We ran HSE06 ΔSCF on r²SCAN+rVV10 geometries on an O atom (in C9H10O2Ru; bonded to C) of reacted RuCpEt(CO)2 (inserted into a surface Si-N bond) on NH₂/NH-terminated a-Si₃N₄ (4.3 NH₂ nm⁻², 4.3 NH nm⁻²) (adsorbate coverage of 0.86 per nm²) (remark: not checked against measurements; one small patch, and a learned potential made the glass; the surface is metastable, as it has a lower form; other products may be lower) and found that its core-level O 1s binding-energy shift (relative to O bonded to C in gaseous RuCpEt(CO)2) is -2.56 eV.
When wurtzite AlN alloyed with Cr at 33.3% of the cation sites (zero pressure, single Al₃₂Cr₁₆N₄₈ SQS realization, uniform (no nucleation or domain walls) switching through the layered hexagonal structure) is calculated with HSE06 on r²SCAN+rVV10 geometries (remark: not checked against measurements; a structure has almost no gap, so the k-mesh may be too coarse; an electronic state is unsure), the switching barrier is 24.8 meV per formula unit.
We ran rev-vdW-DF2//r²SCAN+rVV10 on the reaction Ru(tmm)(CO)3 → Ru(tmm)(CO)2* + CO* (Ru(tmm)(CO)3 = tricarbonyl(trimethylenemethane)ruthenium) at a full inhibitor layer of 1-hexyne (bound by BuCCH → C6H9* + ½ H2; 6.3 per nm²), less one molecule per cell, on clean Ru(0001) surface (in-plane cell area 1.57 nm²) (remark: not checked against measurements; other bonds change too; the top may be a constrained point on the way into the layer) and found that its transition-state energy (relative to the separated reactants) is 3.51 eV and its shift of the transition-state energy by the inhibitor (inhibited less uninhibited surface, each at its best site) is 6.85 eV.
When hexafluoroacetylacetone (enol) adsorbed on amorphous InGaZnO4 with 6.9 OH per nm² (coverage 0.86 per nm², intact) is calculated with r²SCAN+rVV10 (remark: one small patch, and a learned potential made the glass; the surface is metastable, as it has a lower form; at best metastable, as a reacted form is lower in r2SCAN+rVV10; a bond of the surface opens), the deformation energy of the surface is 2.76 eV, the deformation energy of the adsorbate is 2.54 eV, the interaction energy of the deformed adsorbate and surface is -6.65 eV and the nonlocal dispersion term of the adsorption energy is -0.58 eV.
We ran harmonic transition-state theory on r²SCAN+rVV10//rev-vdW-DF2 on loss of one Br atom from adsorbed SiBr₃ to the surface, forming SiBr₂* and Br*, on Si-terminated Mo₃Si(110) (remark: the same calculation in rev-vdW-DF2 missed its lab check on barriers) and found that its log10 of the forward rate constant in s⁻¹ (200 °C) is 10.3, its log10 of the forward rate constant in s⁻¹ (300 °C) is 10.8, its log10 of the forward rate constant in s⁻¹ (400 °C) is 11.1 and its log10 of the backward rate constant in s⁻¹ (300 °C, per site at unit coverages) is 10.5.
When the reaction N-H* + AlMe2(OiPr) → N-AlMe(OiPr)* + CH4 (first ligand exchange) on 2×1-reconstructed silicon (100) surface with each dimer capped by one NH₂ and one H, every NH₂ at the same end along the row (A_cell = 1.18 nm²) is calculated with transition-state theory on r²SCAN+rVV10 (remark: this method missed its lab check on barriers), the log10 of the rate constant of crossing the barrier in s⁻¹ (from the adsorbed state, 100 °C) is -0.7, the log10 of the rate constant of crossing the barrier in s⁻¹ (from the adsorbed state, 200 °C) is 2.2, the log10 of the rate constant of crossing the barrier in s⁻¹ (from the adsorbed state, 300 °C) is 4.0 and the log10 of the rate constant of crossing the barrier in s⁻¹ (from the adsorbed state, 400 °C) is 5.4.
When the gas-phase dissociation BCl2(OMe) → BCl2 + OCH3 is calculated with CCSD(T)//ωB97X-D3(BJ) (remark: not checked against measurements), the bond dissociation energy at 0 K is 5.86 eV.
When Sn in an interstitial position (Snᵢ) in hafnon (HfSiO₄) (ground-state configuration along the migration path) is calculated with r2SCAN (remark: a rival form or path lies close; not checked against measurements), the relaxation volume (charge +4, Fermi level at the valence band top) is 18.9 Å³ and the relaxation volume (charge +4, Fermi level at the conduction band bottom) is 34.8 Å³.
We ran LAK on fcc Ba (at the r2SCAN equilibrium geometry) (remark: the lattice has imaginary phonons at 295 K in one or more functionals) and found that its ballistic conductance per area (across the (001) plane) is 0.102 ×10¹⁵ S/m², its ballistic conductance per area (across the (110) plane) is 0.0995 ×10¹⁵ S/m² and its ballistic conductance per area (across the (111) plane) is 0.0943 ×10¹⁵ S/m².
When the 7 In atoms in amorphous In-Ga-Zn oxide (In:Ga:Zn = 1:3:6) (defect-free, quenched sample 2) is calculated with r2SCAN (remark: such values missed their lab check, which had only other elements; a learned potential made the glass), the mean size of the quadrupole coupling C_Q of ¹¹⁵In (over all) is 188 MHz, the mean size of the quadrupole coupling C_Q of ¹¹⁵In (over the 3 bonded to 5 O) is 192 MHz and the mean size of the quadrupole coupling C_Q of ¹¹⁵In (over the 4 bonded to 6 O) is 185 MHz.
We ran LAK on r²SCAN geometries on Ge-doped InAs (F-43m, 5.6×10²⁰ cm⁻³, 3.12% of As sites substituted) (periodically repeated neutral impurity, at the pure host's r2SCAN+rVV10 lattice constants, SOC not included) (remark: the same calculation in HSE06 missed its lab check) and found that its calculated change in the band gap on doping (between the host-like band edges) is -0.047 eV.
We ran HSE06 ΔSCF on r²SCAN geometries on the vacancy-F pair (v_Si–F_O) in alpha-quartz SiO₂ (charge +1, atom: F with 1 Si at 1.58 Å, part of the defect) (remark: such values missed their lab check, which had only other elements; an unsure alignment) and found that its core-level F 1s binding-energy shift (relative to F on O's site at charge +1) is -3.59 eV.
When single Hf atom on defective monolayer h-BN (free-standing, single N vacancy) is calculated with r²SCAN+rVV10 (remark: this method missed its lab check; a lower state that displaces an atom of the sheet isn't counted), the binding energy (at its deepest site, against the free atom, positive if bound) is 3.82 eV, the energy relative to bulk Hf (at its deepest site) is 2.87 eV and the energy relative to an adatom on the pristine sheet (at its deepest site) is -2.96 eV.
When aqueous H⁺ dissociation ([CdF₂(H₂O)₄] = [CdF₂(OH)(H₂O)]⁻ + 2 H₂O + H⁺) is calculated with ωB97M-V/C-PCM//B3LYP-D4 with no outer waters and a literature proton hydration energy (remark: the same calculation in ωB97M-V/SMD missed its lab check), the pKa at 25 °C is 10.8.
When an adlayer of TiCp on Si-terminated TiSi(210) (axes b < c < a) (0.97 nm² cell) is calculated with optB88-vdW//rev-vdW-DF2 (remark: not checked against measurements), the mean formation energy per adsorbate (1.0 per nm², against Ti(s), CH4(g) and H2(g)) is 4.19 eV, the mean formation energy per adsorbate (2.1 per nm², against Ti(s), CH4(g) and H2(g)) is 4.14 eV and the mean formation energy per adsorbate (4.1 per nm², against Ti(s), CH4(g) and H2(g)) is 4.14 eV.
When a shorted capacitor of monoclinic (P21/c) Hf0.5Zr0.5O2 (001) between Si-ended CoSi2(001) electrodes (8 cation planes thick, ordered alloy, clamped to the polar phase's lattice, twofold axis a along the polar phase's long axis, fluorite-type CoSi2 strained to fit the film, abrupt single-domain model) is calculated with PBEsol on r²SCAN+rVV10 geometries (remark: not checked against measurements; the electrode is strained by up to 5.1%), the energy relative to the same capacitor with a polar film is -30 meV per formula unit and the part of the energy relative to the polar capacitor that comes from the two interfaces and the field is 0.18 J/m².
We ran r²SCAN with semicore states on a Ga atom (bonded to 4 O at 1.82 to 1.90 Å) in amorphous indium gallium zinc oxide with an atomic ratio of In:Ga:Zn = 3:1:1 (pristine structure from quench run 3) (remark: such values missed their lab check; a learned potential made the glass) and found that its quadrupole coupling C_Q of ⁷¹Ga is 32.2 MHz.
When B/Y co-substituted wurtzite AlN with cation-site fractions of 16.7% B and 16.7% Y (fully relaxed Al₃₂B₈Y₈N₄₈ supercell, one special quasi-random structure) is calculated with r²SCAN+rVV10, the mean Born effective charge of Al (perpendicular to c) is 2.61 e, the mean Born effective charge of Al (along c) is 2.74 e, the mean Born effective charge of B (perpendicular to c) is 2.15 e, the mean Born effective charge of B (along c) is 2.56 e, the mean Born effective charge of Y (perpendicular to c) is 3.37 e and the mean Born effective charge of Y (along c) is 3.58 e.
When Zr(NEtMe)4 adsorbed on a free monolayer of MoS2 (molecular adsorbate, areal density 0.72 nm⁻²) is calculated with HSE06-D3//r²SCAN+rVV10 (remark: not checked against measurements), the adsorption energy (negative if bound) is -1.32 eV.
We ran HSE06 ΔSCF on r²SCAN geometries on a Ga atom (neighbours O at 1.91, 1.93, 2.00 and 2.10 Å; H at 1.57 Å; nearest metal Ga at 3.09 Å; 1.57 Å from the defect) at an O vacancy holding one H (charge -1; as H on metal; the missing O was bonded to 1 In and 2 Ga; nearest metals Ga at 1.9 Å, In at 2.0 Å, Ga at 2.4 Å, Ga at 3.4 Å and Ga at 3.6 Å) in amorphous In-Ga-O with In:Ga = 1:5 (remark: not checked against measurements; a learned potential made the glass; metals trap two of the electrons, and in HSE06 such forms are almost never as stable as charge +1; without the cell's charged background, about 0.2 eV higher per unit of positive charge) and found that its core-level Ga 2p binding-energy shift (relative to its element's mean in the defect-free film) is -0.18 eV.
When H hopping between interstitial positions in titanium aluminum nitride TiAlN₂ in I4₁/amd (highest saddle point for diffusion in the (001) plane, H coordinated by 1 N and 2 Ti) is calculated with r2SCAN, the Bader charge of H is -0.13 e and the Bader volume of H is 2.5 Å³.
When one H2 molecule in amorphous phase of Al₃O₃N (transition state, bottleneck of one cell, ring atoms: 5 Al, 1 N and 4 O, center to nearest atom of unperturbed glass: 1.87 Å, shortest contact: 2.02 Å for H–O) is calculated with r²SCAN+rVV10 (remark: a learned potential made the glass; bonds of the glass change; for the intact gas, which may also react with the glass), the Bader charge of the molecule is -0.04 e, the bond length in the molecule is 0.738 Å, the largest displacement of an atom of the glass is 1.47 Å, the strain energy of the glass is 0.82 eV and the strain energy that stays once the gas is removed is 0.59 eV.
When the reaction [C6H6N]* + RuCp2 → C5H5* + [C6H6N]Ru(C5H5) (RuCp2 = bis(cyclopentadienyl)ruthenium) at a full inhibitor layer of aniline (bound by aniline → C6H6N* + ½ H2; 4.5 per nm²) on bare TiN(100) (1.78 nm² cell) is calculated with rev-vdW-DF2//r²SCAN+rVV10 (remark: not checked against measurements; from a constrained structure, not a true saddle; its electronic state is in doubt), the activation barrier (from the adsorbed state) is 5.11 eV.
When gaseous Si(NH2)(NMe2) (name: amido(dimethylamido)silicon) is calculated with ωB97M-V//ωB97X-D3(BJ) (remark: not checked against measurements), the vertical ionization energy is 8.53 eV and the adiabatic ionization energy is 7.97 eV.